First-principles data

Crystal  Space group  Case  Theory  Remark  Result
Ca2SiO4  C2/c  (001) slab, 5.9-Å-thick slab  r2SCAN meta-GGA  -  valence band maximum below the vacuum level 6.66 eV
ordered Ga0.75Al0.25N  Cm  (010) slab, 7.9-Å-thick slab  DFT-LDA  -  valence band maximum below the vacuum level 6.04 eV
TiVMo2N4  P3m1  (11-20) surface, 4.2 Å film  DFT (PBEsol)  -  electronic DOS in a window of about ±0.2 eV centered on the Fermi energy 0.539 states/eV per atom
CoNi3Al2  P4mm  Ga_{Al} (next to 4 Co and 4 Ni), 1/8 substitution  r2SCAN meta-GGA  -  electronic DOS in a window of about ±0.4 eV centered on the Fermi energy 0.612 states/eV per atom; spin polarization near the Fermi level -15.70 %; largest local magnetic moment (spin contribution) 1.654 μ_B
PbCdSn2Se4  P-1  Sb substituting for Pb, 1 in 4  WC  -  computed E_LUMO − E_HOMO 0.000 eV
CsKNiCl5  Imm2  -  HSE06 hybrid DFT  -  computed energy band gap 1.77 eV
HfS2Cl2  C2/m  nanosheet, 2L  optB86b-vdW  -  E_vac − E_CBM 4.44 eV
NbPtSeSTe2  -  nanosheet  DFT (PBEsol)  doubtful  work function Φ 4.46 eV
RbK5P2  P3m1  (11-20) surface, 11.3 Å film  HISS  -  valence band maximum below the vacuum level 2.41 eV
ordered Cd0.25Zn0.75S0.75Te0.25  Imm2  -  r2SCAN meta-GGA  -  cell volume per atom 23.1 Å³/atom
La3Au8Al3  P-1  V_{Au} (q = 0) (site 1 of 4), 28-atom simulation cell  r2SCAN meta-GGA  -  largest host-atom relaxation distance 0.243 angstrom
Ti2Nb5Mo  I4/mmm  -  rev-vdW-DF2  -  electronic DOS in a window of about ±0.4 eV centered on the Fermi energy 1.467 states/eV per atom
Ag2Ga3Sn3  C222  -  HSE06 hybrid DFT  doubtful: it relaxed to a cell whose proportions differ from the given one's by over 8%  cell volume per atom 21.7 Å³/atom
Ti2HgCl4  P-1  S substituting for Cl (site 2 of 2), 1 in 16  rVV10  -  total spin magnetic moment of the cell 1 μ_B; largest local magnetic moment (spin contribution) 0.913 μ_B
Sr4MoAlO8  Cmmm  -  WC  doubtful: differences from other cells or methods may come from unequal k-meshes, smearings or other settings  largest local magnetic moment (spin contribution) 0.693 μ_B
Sc3InN4  Cmmm  Ti substituting for Sc (site 3 of 3), 1 in 12  DFT (PBEsol)  -  computed max. energy gap near E_F 0.517 eV; computed E_LUMO − E_HOMO 0.000 eV
BaCa3Sb2O  I4mm  -  MACE-MPA-0 (machine-learned potential)  -  formation energy from the elements -1.67 eV/atom
WAl4  Cm  Mo_{W} (10-fold site), 1/6 substitution  DFT (PBEsol)  -  ΔE_sub -0.52 eV
PdF4  Cmce  nanosheet, 3L  rVV10  -  cleavage energy 0.34 J m-2
YTa2N4  Cmcm  B_{N} (next to 3 Ta and 2 Y), 1/24 substitution  DFT (PBEsol)  -  electronic DOS in a window of about ±0.4 eV centered on the Fermi energy 0.108 states/eV per atom
Nb4BSi  P4/mcc  W substituting for Nb, 1 in 16  r2SCAN meta-GGA  doubtful: the cells may differ in a second way, such as a distortion that only some of them made, so their differences needn't come from the stated change  ΔE_sub 0.43 eV
PdCuSn2  P-3m1  -  r2SCAN+SOC  -  computed energy band gap 0.00 eV
CaMgSbI  R-3m  -  MACE-MPA-0+D3(BJ) (machine-learned potential)  -  VRH shear modulus G 10.83 GPa; Young's modulus E in the Hill approximation 27.60 GPa; second-order elastic constant C11 54.70 GPa; second-order elastic constant C12 22.26 GPa; second-order elastic constant C13 8.43 GPa; second-order elastic constant C33 21.68 GPa
Fe5Co  P-3m1  (11-20) slab, 5.9-Å-thick slab  DFT (PBEsol)  -  electronic DOS in a window of about ±0.2 eV centered on the Fermi energy 0.931 states/eV per atom; spin polarization near the Fermi level -39.71 %; largest local magnetic moment (spin contribution) 2.717 μ_B
AuAg2SiSe4  I-42m  -  DFT (PBEsol)  -  second-order elastic constant C33 76.55 GPa; second-order elastic constant C44 17.97 GPa; VRH Poisson's ratio 0.400; longitudinal sound speed in the polycrystalline material 3.578 km/s; transverse sound velocity v_t of the polycrystalline aggregate 1.461 km/s; elastic Debye temperature θ_D 170.4 K
RbLiMoO4  Cc  Pb_{Li}, 1/4 substitution  r2SCAN meta-GGA  doubtful: the cell isn't fully relaxed  ΔE_sub 4.34 eV
Mo2Ge3  C2/m  -  MACE-MPA-0 (machine-learned potential)  -  VRH shear modulus G 56.13 GPa; Young's modulus E in the Hill approximation 148.0 GPa; VRH Poisson's ratio 0.319; longitudinal sound speed in the polycrystalline material 5.142 km/s; transverse sound velocity v_t of the polycrystalline aggregate 2.653 km/s; elastic Debye temperature θ_D 343.5 K
α-Zn3V2O8  -  Pb_{V}, 1/4 substitution  r2SCAN meta-GGA  doubtful  total spin magnetic moment of the cell 1 μ_B
Ta2VFe3  R-3m  Mn_{V}, 1/4 substitution  PET-OMat-S (machine-learned potential)  -  ΔE_sub 0.13 eV
ordered Mo0.25W0.75Te2  Pm  -  r2SCAN+SOC  doubtful: it includes the strain energy of another functional's geometry  formation energy from the elements -0.14 eV/atom
Mg8Rh2Au  C2/m  -  MACE-MPA-0 (machine-learned potential)  -  VRH shear modulus G 23.52 GPa; Young's modulus E in the Hill approximation 62.25 GPa; VRH Poisson's ratio 0.323; longitudinal sound speed in the polycrystalline material 4.302 km/s; transverse sound velocity v_t of the polycrystalline aggregate 2.199 km/s; elastic Debye temperature θ_D 277.2 K
AuSnInSe3  Cmcm  -  r2SCAN meta-GGA  -  computed max. energy gap near E_F 0.578 eV; computed E_LUMO − E_HOMO 0.578 eV